Simulation summary

Task: estimate the LAK on r2SCAN geometries result for a Zn atom (bonded to 4 O at 1.90 to 2.06 Å) in low-density amorphous structure of InGaZnO₄ at 5.24 grams per cubic centimetre (quenched sample no. 3, free of defects) (remark: such values missed their lab check; a learned potential made the glass).
Answer: ⁶⁷Zn quadrupolar coupling constant C_Q 13.3 MHz

Task: estimate the LAK on r2SCAN geometries result for a Zn atom (bonded to 4 O at 1.92 to 2.06 Å) in amorphous In-Ga-Zn oxide (In:Ga:Zn = 2:1:1) (defect-free, quenched sample 6) (remark: such values missed their lab check; a learned potential made the glass).
Answer: ⁶⁷Zn quadrupolar coupling constant C_Q 13.7 MHz